Calculated properties

transition-state theory on r²SCAN+rVV10 (no better than guessing on published processes) gives the initial uptake of MoO2Cl2 after the inhibitor acetylacetone (enol) (100 Pa; a layer with a one-molecule gap in each cell wherever it stays) on pristine W(110) compared to a-HfO2 with a surface OH density of 6.7 per nm² (precursor supplied at 10 Pa) (remark: this method missed its lab check on sticking probabilities; first steps on ideal surfaces, not a film's selectivity; one patch of a glass that a learned potential made; this approach missed its lab check on selectivity; uptake on HfO2 is rough; uptake on W(110) may be too high) a lg of the substrate-to-substrate uptake rate ratio, W(110) divided by HfO2, T = 250 °C of 0.0 and a lg of the substrate-to-substrate uptake rate ratio, W(110) divided by HfO2, T = 400 °C of 0.1.